Computed values

Formula; Symmetry; System; Method; Remark; Result
bare Ge(100) showing the p(2×2) buckled-dimer structure; -; "reaction WF5* → WF4* + F* (further dissociation; following WF6 → WF5* + F*; the grafted W is bonded to one Ge of the surface), 1.28 nm² supercell"; rev-vdW-DF2//r2SCAN+rVV10; not checked against measurements; "activation barrier 0.53 eV; reverse barrier 0.40 eV"
BN; F-43m; Si on B's site next to a vacancy of B, charge -1, spin 1/2, about Cs symmetry, nucleus: N with 2 B at 1.47 Å and 1 Si at 1.62 Å, 2.64 Å from the atom with the most spin; r2SCAN on HSE06 geometries; -; "quadrupole coupling eQVzz/h of ¹⁴N -2.51 MHz; net spin on the atom (in its Voronoi cell) 0.030 electrons"
TiN(001)/m-HfO2(010)/TiN(001) (+7.5 O/nm²); -; "O vacancy (4.1 Å into the monoclinic HfO2(010) from the electrode's outer plane; nearest its centre are O at 0.2 Å, Hf at 2.0 Å and Hf at 2.0 Å) in a stack"; PBEsol on r2SCAN geometries; "atoms' shifts narrowly missed their lab check; one small model of the interface; includes a wider rearrangement of the stack; atoms move off their sites; the defect has rebonded away from its first site; a lower structure may be missing"; "initial-state O 1s binding-energy shift caused by the defect (one atom 0.2 Å from the defect's centre) 0.02 eV; initial-state Hf 4f binding-energy shift caused by the defect (one atom 2.0 Å from the defect's centre, the lower in value of 2 sorts there) 0.23 eV; initial-state Hf 4f binding-energy shift caused by the defect (one atom 2.0 Å from the defect's centre, the higher in value of 2 sorts there) 0.35 eV; initial-state Hf 4f binding-energy shift caused by the defect (one atom 2.1 Å from the defect's centre) -0.14 eV; initial-state O 1s binding-energy shift caused by the defect (one atom 2.4 Å from the defect's centre) 0.32 eV; initial-state O 1s binding-energy shift caused by the defect (one atom 2.5 Å from the defect's centre) 0.18 eV"
interstitial O near the interface of amorphous SiO2 on amorphous InGaZnO4; -; 5.7 Å into the amorphous InGaZnO4 from interface 1, bonded to 1 In + 1 O + 1 Zn at charge +2, bonded to 2 Ga + 1 In + 1 Zn at charge -2; hybrid DFT (HSE06); "one site in one model; the defect moves or rebonds away from this site; this method missed its lab check"; isotropic O-17 hyperfine coupling of the atom with the most spin (charge state -1) -41.9 MHz
the reaction Si2H6* → SiH3SiH2* + H* on Mo(110) precovered with 7.1 F per nm²; -; 1.12 nm² cell; r2SCAN+rVV10//rev-vdW-DF2; "the same calculation in rev-vdW-DF2 missed its lab check on clean surfaces' barriers; the layer rearranges into a higher form than its reference, and a lower one may exist; an adsorbate has partly split"; reverse activation barrier from the separately adsorbed products 0.21 eV
monoclinic Al7BN8; Cm, no. 8; Mn_B defect, ordered alloy, under the most favorable growth conditions for the defect, Δμ_Mn = -0.43 eV and Δμ_B = -1.72 eV relative to the elemental phases; r2SCAN with HSE06 band edges; "the host itself is unstable; the chemical potentials are unsure; not checked against measurements"; formation energy with Fermi level in mid gap -1.42 eV
monoclinic HfO2; P21/c; interstitial Rh, charge +2, spin 1/2, about Ci symmetry, nucleus: Rh with 4 O at 2.00 to 2.01 Å and 2 Hf at 2.57 Å, part of the defect and with the most spin; hybrid DFT (HSE06); "transition-metal guests' couplings missed their lab check; the orbital term is left out, and may be large"; "principal ¹⁰³Rh hyperfine value (smallest in size) -75.6 MHz; principal ¹⁰³Rh hyperfine value (middle in size) -87.3 MHz; principal ¹⁰³Rh hyperfine value (largest in size) -139 MHz; core-polarization part of the isotropic ¹⁰³Rh hyperfine coupling 13.6 MHz"
(101) surface of α-cristobalite (SiO2) with 4.9 F nm⁻²; -; one impact of a neutral 50 eV Ar atom, 0° off-normal, 0 K slab, initial line of flight 0.67 Å from F (0.9 Å above z = 0) and 1.21 Å from Si (0.6 Å below), depth z positive into the slab from the outermost host atom; r2SCAN molecular dynamics; one trajectory, not a mean; "gain in potential energy (at 211.2 fs) 20.82 eV; gain in potential energy (at 335.4 fs) 18.10 eV"
diamond (carbon); -; Al_C-Be_C complex, charge 0, spin 1/2, about Cs symmetry, nucleus: C with 4 C at 1.53 to 1.54 Å, 2.41 Å from the atom with the most spin, mean of 2 alike; r2SCAN on HSE06 geometries; -; net spin on the atom (in its Voronoi cell) 0.033 electrons
H-loss step SiHN(CH3)2* → SiN(CH3)2* + H* on the ScSi(010) slab (Sc/Si-terminated, bulk cell edges c < a < b); -; -; rev-vdW-DF2; this method missed its lab check; activation barrier from the adsorbed reactant 0.40 eV
Zr-doped MgZnO2 (Pmc2₁), 12.5% Zr_Mg, 2.6×10²¹ cm⁻³; -; ordered alloy host, neutral periodic dopants, undoped r2SCAN lattice kept, Wyckoff site symmetry m, no SOC; DFT (r2SCAN); "not checked against measurements; the host is distorted throughout the cell; another form is close in energy, and other methods may prefer it"; "shift on doping of the lowest level into which the valence band edge splits -0.439 eV; spectral weight of the lowest level into which the valence band edge splits 29 %; shift on doping of the second-lowest level into which the valence band edge splits -0.047 eV; spectral weight of the second-lowest level into which the valence band edge splits 46 %"
clean anatase TiO2(101) surface; -; "N atom (bonded to H and 2 C; donating an H bond to O) of intact adsorbed pyrrole, surface coverage 0.86 nm⁻²"; PBEsol ΔSCF on r2SCAN+rVV10 geometries; not checked against measurements; core-level N 1s binding-energy shift (relative to N bonded to H and 2 C in gaseous pyrrole) -0.82 eV